{"compound": "BaCaSbBr", "space_group": "R-3m, rhombohedral", "method": "LAK", "calculated minimum vertical band gap [eV]": 2.415}
{"compound": "Ba₃V₂O₃S₄", "space_group": "P6₃, hexagonal", "method": "PBEsol+DMFT", "largest long-lived d-shell local moment in the paramagnetic state [μB]": 1.957, "largest instantaneous d-shell magnetic moment [μB]": 2.370, "QP mass enhancement": 3.426}
{"compound": "MnFe₂Co₄Pt₂", "space_group": "P3m1, trigonal", "method": "HISS", "remark": "doubtful: the cells may be in different spin or electronic states, so their differences needn't come from the stated change", "net magnetic moment μ [μB per atom]": 2.04}
{"compound": "MoSi₃C₄", "space_group": "Fmm2, orthorhombic", "system": "Amm2 ordering", "method": "vdW-DF2", "remark": "doubtful: it includes the strain energy of another functional's geometry", "enthalpy of formation [eV atom⁻¹]": 0.18}
{"compound": "CrCo₄Ga₃", "space_group": "P4/mmm, tetragonal", "system": "under an applied pressure of 12 GPa", "method": "DFT (r2SCAN)", "atomic volume [Å3/atom]": 11.0}
{"compound": "Ga4TaNb3O16", "space_group": "C2", "system": "-3.6% uniaxial strain along [001], other dimensions held", "method": "evGW0@r²SCAN", "calculated minimum vertical band gap [eV]": 5.322}
{"compound": "Zr₂ZnAl", "space_group": "P4/mmm, tetragonal", "method": "DFT (PBEsol)", "electronic DOS in a window of about ±0.2 eV centered on the Fermi energy [states/eV per atom]": 0.810, "average band velocity magnitude at E_F [10⁵ m/s]": 3.379, "G_VRH [GPa]": 46.03, "VRH Young's modulus [GPa]": 121.3, "elastic tensor component C11 [GPa]": 139.2, "elastic tensor component C12 [GPa]": 100.7}
{"compound": "AgCu2In4", "space_group": "R-3m", "method": "DFT (r2SCAN)", "electronic DOS in a window of about ±0.2 eV centered on the Fermi energy [states/eV per atom]": 0.346, "G_VRH [GPa]": 26.52, "VRH Young's modulus [GPa]": 70.72, "elastic tensor component C11 [GPa]": 98.65, "elastic tensor component C12 [GPa]": 57.73, "elastic tensor component C13 [GPa]": 50.69}